First-principles data

- hexagonal lanthanum sesquioxide, pair made of Zr at the La position and an O self-interstitial, spin-1/2 center with charge +2 and roughly C1 symmetry: PBEsol on HSE06 geometries total lanthanum spin population 0.00 electrons, total oxygen spin population 1.01 electrons, total zirconium spin population -0.01 electrons